CuAuRb$_2$Se$_2$ (C2/m, no. 12); rev-vdW-DF2; formation energy: -0.70 eV/atom
Ga$_2$B$_2$N$_3$Sb (R3m, no. 160); MACE-MPA-0 (machine-learned potential); formation energy: -0.05 eV/atom
Ca5Mg (P-62m); GGA-PBEsol; formation energy: 0.00 eV/atom
ordered Mg$_2$Si$_{0.5}$Ge$_{0.5}$O$_4$ (F-43m, no. 216); r2SCAN+D3(BJ)-ATM; formation energy: -2.83 eV/atom
SnTi$_2$ (P6$_3$/mmc, no. 194); r²SCAN; formation energy: -0.38 eV/atom
In$_2$BaTeSe$_3$ (C2, no. 5); r²SCAN; formation energy: -1.16 eV/atom
ScCd$_2$Ge (P4/mmm, no. 123); r²SCAN; formation energy: -0.35 eV/atom
PbMg$_2$GeSb$_4$ (I-4, no. 82); MACE-MPA-0 (machine-learned potential); formation energy: -0.02 eV/atom
Zn$_2$Ti$_3$Ge (P4/mmm, no. 123); GGA-PBEsol; formation energy: -0.31 eV/atom
NbTiCN (P4/mmm, no. 123); GGA-PBEsol; formation energy: -1.24 eV/atom
IrV$_2$C (R3m, no. 160); HSE; formation energy: -0.68 eV/atom
Hf$_3$SeS$_4$Te (P1, no. 1); rev-vdW-DF2; formation energy: -1.57 eV/atom
TaNiAs (P-62m); MS2 (remark: doubtful: it includes the strain energy of another functional's geometry); formation energy: -0.40 eV/atom
InCu$_5$ (C2/m, no. 12); PET-MAD-S 1.6 (machine-learned potential); formation energy: 0.04 eV/atom
GaAu$_2$Sr (R-3m, no. 166); SOGGA11; formation energy: -0.54 eV/atom
Ge2MnTe4 (C2/m); r2SCAN+rVV10 (remark: doubtful: it includes the strain energy of another functional's geometry); formation energy: -0.15 eV/atom
ordered Hf$_{0.5}$Zr$_{0.5}$MoSi (Cm, no. 8); rMS-RPBEl; formation energy: -0.52 eV/atom
V$_3$Ti$_3$C$_5$N (P4/mmm, no. 123); GGA-PBEsol; formation energy: -0.85 eV/atom
Ta5Nb (P4/mmm); r²SCAN; formation energy: 0.00 eV/atom
InHg$_2$AgTe$_4$ (I-42m, no. 121); LDA; formation energy: -0.17 eV/atom
Cd4MgZnSe5Te (Cm); BLYP+D3(BJ); formation energy: -0.63 eV/atom
InLiK$_2$Br$_2$Cl$_4$ (P1, no. 1); PBEsol+D3(BJ) (remark: doubtful: it includes the strain energy of another functional's geometry); formation energy: -1.67 eV/atom
Mg$_3$Sr$_3$Ca$_4$Ba$_2$ (C2/m, no. 12); SG4; formation energy: -0.02 eV/atom
TiVAlN (P-6m2); LDA; formation energy: -1.21 eV/atom
Mg2In2O5 (R3m); LDA; formation energy: -2.15 eV/atom
Cs2HfSe3 (Cmcm); r²SCAN; formation energy: -1.63 eV/atom
ZnCa$_4$Se$_5$ (I-4m2, no. 119); GGA-PBEsol; formation energy: -1.47 eV/atom
Sr4SSe3 (Pmmm); GGA-PBEsol; formation energy: -2.11 eV/atom
Pt$_5$Zn (C2/m, no. 12); AM05 (remark: doubtful: it includes the strain energy of another functional's geometry); formation energy: -0.18 eV/atom
ordered PbCdS$_{1.5}$Te$_{0.5}$ (Cm, no. 8); r²SCAN; formation energy: -0.61 eV/atom
Cu$_2$MgGeTe$_4$ (I-42m, no. 121); LDA; formation energy: -0.21 eV/atom
Ca2CdO3 (Immm); SevenNet-l3i5 (machine-learned potential); formation energy: -2.09 eV/atom